| Formula | Case | Method | Remark | Result |
|---|---|---|---|---|
| orthorhombic (Pca2_1) Hf₀.₅Zr₀.₅O₂(001) ferroelectric capacitor with W(110) electrodes at zero bias | 8 cation planes thick, ordered alloy, bcc W strained to fit the film, abrupt single-domain model, polarization counted from cubic fluorite, with Nb in place of all the outermost cations and 1/2 O added for each outermost cation at its top interface, polarized away from the top interface, planes counted from the interface that the polarization points away from | r²SCAN+rVV10 | not checked against measurements | average cation Bader charge in cation layer 1 2.40 e; average cation Bader charge in cation layer 2 2.67 e; average cation Bader charge in cation layer 3 2.67 e; average cation Bader charge in cation layer 4 2.67 e; average cation Bader charge in cation layer 5 2.67 e; average cation Bader charge in cation layer 6 2.67 e |
| P21/c monoclinic phase of ZrO₂ with Ba dopants at 6.25% of cation sites and charge-neutralizing O vacancies at 3.12% of sites | clamped to the polar phase's (111) plane at -2% biaxial strain, in its own lowest orientation, one quasi-random Zr30Ba2O62 cell | r²SCAN+rVV10 | - | mean Born effective charge on Ba atoms 2.88 e; mean Born effective charge on Zr atoms 5.29 e; mean Born effective charge on O atoms -2.65 e |
| reaction H2* → 2 H* on Ni/Si-terminated NiSi(111) precovered with 5.2 H per nm² | 1.16 nm² cell | optB88-vdW//rev-vdW-DF2 | not checked against measurements; the layer rearranges into a higher form than its reference, and a lower one may exist; the search may have missed a lower arrangement of the layer | ΔE of reaction with adsorbates at infinite separation 0.02 eV |
| As substituting for Si at the (111)[11̄0] Σ3 symmetric tilt grain boundary in fluorite-type NiSi₂ | one solute atom per 0.88 nm² | RPBE | not checked against measurements | lowest segregation energy, referenced to a substitutional site in bulk NiSi₂ (negative values favour segregation) -0.86 eV |
| bond scission of adsorbed CH₃N(CH₃)CH₂CHN(CH₃)CH₃ that gives CH₃N(CH₃)CH₂CH* and N(CH₃)₂* on the Si-terminated (111) surface of CoSi₂ | - | rev-vdW-DF2 | - | nitrogen-carbon distance in the activated complex (bond being broken) 2.19 Å; TS imaginary mode frequency with a frozen slab (absolute value) 111 cm⁻¹; net adsorbate charge at the transition state from Bader analysis -0.86 e; ZPVE correction to the forward barrier height -0.11 eV |
| V_O in an amorphous-HfO₂ stack between TiN(001) electrodes | 4.3 Å from the electrode's outer plane at interface 1, in the amorphous HfO2, at a site bonded to 2 Hf, 8.6×10¹³ per cm² | r²SCAN | one site in one model; only metastable here; only its sign was checked against measurements | ΔSBH for electrons (positive = increase in effective work function) -0.07 eV |
| RuCp2 adsorbed on Si(111), with one H on each top Si atom | coverage 0.87 per nm², intact | r²SCAN+rVV10 | - | minimum nonbonded Ru(ads)···H(surf) distance 3.14 Å |
| H-covered Si(001)-2×1 | reaction SiCl2(g) + H* → SiHCl2* (insertion in a surface bond) at a surface Ge atom next to Si, 2.36 nm² cell | r²SCAN+rVV10 | - | d(Si–Ge) at the TS (bond formed) 2.45 Å; d(Si–H) at the TS (bond formed) 1.64 Å; TS bond length of the Ge–H bond that is cleaved 1.98 Å; lower bound on the magnitude of the imaginary frequency at the transition state 425 cm⁻¹ |